Simulation summary

| Formula | Symmetry | Method | Result | experimental value |
|---|---|---|---|---|
| monoclinic NbO2 (niobium dioxide) | P21/c | HSE06 | calculated minimum direct band gap 1.53 eV | - |
| tetragonal KBrF4 (potassium tetrafluorobromate(III)) | I4/mcm | HSE06+D3 | calculated minimum direct band gap 5.32 eV; calculated band gap with SOC 5.27 eV; density ρ 3.09 g/cm3; energy above the lowest-energy combination of other phases -73 meV/atom | - |
| orthorhombic Al2GeO5 | Pnnm | HSE06 | calculated minimum direct band gap 5.74 eV; calculated band gap with SOC 5.74 eV; density ρ 3.80 g/cm3; energy above the lowest-energy combination of other phases 9 meV/atom | - |
| calcium metasilicate-walstromite | - | HSE06 | calculated minimum direct band gap 6.66 eV | - |
| tetragonal BeZnSi2As4 | I-4 | HSE06 | calculated minimum direct band gap 1.76 eV; calculated band gap with SOC 1.65 eV | - |
| tetragonal CdBeSe2 (cadmium beryllium selenide) | I-42d | HSE06 | calculated minimum direct band gap 2.77 eV | - |
| CuN3 | I41/amd | HSE06 | calculated minimum direct band gap 2.04 eV | CuN3 (I41/a): band gap 4.17 eV |
| monoclinic BaIn2P2 (barium indium phosphide) | P21/m | HSE06 | calculated minimum direct band gap 0.92 eV; density ρ 5.17 g/cm3; energy above the lowest-energy combination of other phases -18 meV/atom | - |
| orthorhombic SrCu(AsO4)F | P212121 | r2SCAN+U | calculated minimum direct band gap 2.41 eV | - |
| ZnAlSbTe | R3m | HSE06 | calculated minimum direct band gap 2.01 eV | - |
| orthorhombic Pb3SnTe4 (lead tin telluride) | Cmmm | HSE06 | calculated minimum direct band gap 0.69 eV | - |
| orthorhombic Cs2SnTe4 (cesium tin telluride) | Pnma | HSE06 | calculated minimum direct band gap 1.25 eV | - |